First-principles data

Within LDA, a (100) slab of CGe2Si3 (space group Imm2, no. 44) (5.5 Å film) is found to have a density of states within about 0.2 eV of the Fermi level of 0.405 states/eV per atom.
A neutral arsenic antisite on the aluminum site (AsAl) (site 1 of 2) in Al2As3B (space group P3m1, no. 156) (24-atom cell, from the pure elements) was studied in PBE (remark: doubtful: it includes the strain energy of another functional's geometry), where its formation energy equals 2.14 eV.
Within r2SCAN, CsRb3Li2In2Cl12 (space group R3m) is found to have a hole mass (harmonic mean over directions) of 1.610 m_e and an energy of mixing from Cs2LiInCl6 and Rb2LiInCl6 in the R-3m structure of 1.052 meV/atom.
Within LDA, a lead-on-tin substitution (PbSn) in GeSi2Sn (space group P-4m2, no. 115) (under +2.4% of biaxial strain in the (001) plane, 25% Pb) is found to have a lattice constant a of 4.144 Å, a lattice constant c of 5.670 Å, a mean distance from the doped site to its 4 nearest neighbours of 2.605 Å and a change in volume per atom of 0.778 %.
A (100) slab of Al4Li9 (space group P-1, no. 2) (13.0 Å film) was studied in PBE, where its surface energy equals 0.95 J/m2.
Within PBEsol, a silicon-on-arsenic substitution (SiAs) (site 1 of 8) in As4Ga3In (space group Cm, no. 8) (1 in 24) is found to have a theoretical gap between filled and empty levels of 0.000 eV.
Within PBE, a (010) slab of InN3ScY (space group Imm2, no. 44) (4.7 Å film) is found to have an ionization energy of 3.83 eV.
Within PBE, β-Ti is found to have a density of states within about 0.4 eV of the Fermi level of 2.169 states/eV per atom.
GaS4Sb3Te2 (space group Cm, no. 8) was studied in r2SCAN+D3(BJ), where its hole mass (harmonic mean over directions) equals 0.757 m_e.
Within rVV10, Hf2NbN3 (space group Immm) (remark: doubtful: it includes the strain energy of another functional's geometry) is found to have a formation energy of -1.51 eV/atom.
A (100) slab of CdS2SeZn2 (space group Imm2, no. 44) (4.0 Å film) was studied in revPBE (remark: doubtful: it includes the strain energy of another functional's geometry), where its surface energy equals 0.27 J/m2.
Within PBEsol, a neutral lead vacancy (VPb) in Pb2SSe (space group R-3m, no. 166) (28-atom cell, from the pure elements) (remark: doubtful) is found to have a formation energy of 2.35 eV.
Ag5BrCl3I (space group Imm2, no. 44) was studied in PBE+D3(BJ) (remark: doubtful: it includes the strain energy of another functional's geometry), where its formation energy equals -0.44 eV/atom.
Within PBE+D3(BJ), a bromine-on-sulfur substitution (BrS) (site 3 of 4) in NbS8W3 (space group Pmm2, no. 25) (1 in 16) is found to have a substitution energy of 0.00 eV.
Within PBE, a neutral silicon vacancy (VSi) (next to 1 Co and 3 Ni) in CoNi3Si8 (space group Pmmm, no. 47) (24-atom cell) is found to have a density of states within about 0.4 eV of the Fermi level of 0.254 states/eV per atom.
Within PBE, Ge substituting for Sb in CuPt-ordered In2AsSb (space group R3m) (1 in 7) is found to have a density of states within about 0.4 eV of the Fermi level of 0.153 states/eV per atom.
Within SevenNet-l3i5 (machine-learned potential), a (001) slab of Co2GeSi (space group P2_1, no. 4) (4.5 Å film) is found to have a surface energy of 1.65 J/m2.
Pd5Pt7Zn2Al2 (space group I-42m) was studied in PBEsol, where its density of states within about 0.4 eV of the Fermi level equals 0.750 states/eV per atom and its energy of mixing from Pt6ZnAl and Pd6ZnAl in the P4/mmm structure equals -5.062 meV/atom.
Within MACE-MPA-0 (machine-learned potential), AuCu3Sn4 (space group P-3m1) (remark: without LO-TO splitting) is found to have a highest zone-center phonon frequency of 199 cm-1.
Within SevenNet-l3i5 (machine-learned potential), a (001) slab of AuHf2 (space group I4/mmm, no. 139) (11.6 Å film) is found to have a surface energy of 2.00 J/m2.
Within PBE, the (100) surface of GaAl4As5 (space group Imm2) (8.0 Å film) is found to have an electron affinity of 4.17 eV.
Within MACE-MPA-0+D3(BJ) (machine-learned potential), a sheet of Sn4Se5S3 (space group Cm) (2 layers) is found to have a cleavage energy of 0.37 J/m2.
GeHfSi3Ti2Zr (space group Pm, no. 6) was studied in PET-OMAD-S (machine-learned potential), where its shear modulus (Hill average) equals 86.43 GPa, its Young's modulus (Hill average) equals 214.7 GPa, its highest zone-centre vibration of the computed cell equals 420.1 cm⁻¹, its energy of mixing from HfTi3Si3Ge and HfZr3Si3Ge in the Pm structure equals 12.55 meV/atom, its Poisson's ratio (Hill average) equals 0.242 and its longitudinal speed of sound in a polycrystal equals 6.139 km/s.
Neutral interstitial hydrogen (H(i)) in CdO8W2Zn (space group P2, no. 3) (24-atom cell) was studied in PBE, where its net spin moment of the cell equals 1 μB and its largest spin moment on one atom equals 0.846 μB.